Computed values

We ran r2SCAN meta-GGA on La16ZnSi11 in P-4 (spin polarization neglected) and found that its V/N is 29.0 Å3/atom.

When Mg3TaPt12 in P4/mmm is calculated with r2SCAN meta-GGA, the V/N is 15.2 Å3/atom.